Within PET-OMat-S (machine-learned potential), trigonal SrAlZn2Si2 (P-3m1) (remark: without LO-TO splitting) is found to have a highest Γ-point phonon frequency of 240 cm⁻¹.